DFT results

Y$_{3}$MnAl$_{3}$SiGe [P-6, No. 174], spin-paired calculation / r2SCAN (remark: doubtful: it includes the strain energy of another functional's geometry) / energy relative to the ferromagnetic start 755.8 meV per Mn atom
Sr$_{2}$MnGe$_{2}$OS$_{6}$ [P-42$_{1}$m, No. 113], AFM, alternating (100) planes / AM05 (remark: doubtful: it includes the strain energy of another functional's geometry) / energy relative to the ferromagnetic start -28.21 meV per Mn atom
LaMnSiN [P4/nmm, No. 129], AFM, alternating (110) planes / HSE06 (remark: doubtful: it includes the strain energy of another functional's geometry) / energy relative to the ferromagnetic start -144.4 meV per Mn atom
LaMnAl6 [P4/mmm], no spin / WC (remark: doubtful: it includes the strain energy of another functional's geometry) / energy relative to the ferromagnetic start 205.4 meV per Mn atom
Li$_{2}$GaMnSe$_{4}$ [P2/m, No. 10], spin-paired calculation / r2SCAN (remark: doubtful: it includes the strain energy of another functional's geometry) / energy relative to the ferromagnetic start 2204 meV per Mn atom
Sc$_{5}$MnPd$_{4}$ [P4/mmm, No. 123], AFM, alternating (100) planes / MS0 (remark: doubtful: it includes the strain energy of another functional's geometry) / energy relative to the ferromagnetic start 65.58 meV per Mn atom
Mn$_{3}$Pd$_{7}$ [C2/m, No. 12], AFM, alternating (010) planes / LDA (remark: doubtful: it includes the strain energy of another functional's geometry) / energy relative to the ferromagnetic start -104.0 meV per Mn atom
Mn$_{2}$Ge [P6$_{3}$/mmc, No. 194], spin-paired calculation / HSE12s (remark: doubtful: it includes the strain energy of another functional's geometry) / energy relative to the ferromagnetic start 2951 meV per Mn atom
Mn$_{3}$Si$_{4}$ [I4/mmm, No. 139], AFM, alternating (100) planes / MS-B86bl (remark: doubtful: it includes the strain energy of another functional's geometry) / energy relative to the ferromagnetic start 6.52 meV per Mn atom
Mn3Pd5 [P4/mmm], spins alternating (110) planes / BEEF-vdW (remark: doubtful: it includes the strain energy of another functional's geometry) / energy relative to the ferromagnetic start -185.6 meV per Mn atom
Hf2Mn4Al3 [P-3m1], no spin / MS-B86bl (remark: doubtful: it includes the strain energy of another functional's geometry) / energy relative to the ferromagnetic start 172.4 meV per Mn atom
MnPtS2 [R-3m], spins alternating (11-20) planes / r2SCAN (remark: doubtful: it includes the strain energy of another functional's geometry) / energy relative to the ferromagnetic start 152.9 meV per Mn atom